With transition-state theory on optB88-vdW//r²SCAN+rVV10, we obtain for HfCl4 adsorbed on a full inhibitor layer of benzenethiol (bound by PhSH + OH* → C6H5S* + H2O; 4.2 per nm²), less one molecule per cell, on a-HfO2 (6.7 OH/nm²) (1.19 nm² surface unit cell, gas-phase pressure of 10 Pa) (remark: not checked against measurements; one patch of a glass that a learned potential made; with estimated vibrations) a log10 of the equilibrium fractional coverage by the intact molecule at 250 °C, ignoring reactions of -3.3.
Calculations on vacancy-mediated migration of Zn in CuAl2 (copper dialuminide) in I4/mcm (at an Al lattice site with a paired Al vacancy, rich limits bounded by the pure elements or by spontaneously forming vacancies, no competing compounds included) with r2SCAN (remark: this method missed its lab check; diffusion in real samples may be far faster) yield a Cu-rich activation energy for diffusion via equilibrium vacancies of 1.63 eV and an Al-rich activation energy for diffusion via equilibrium vacancies of 1.87 eV.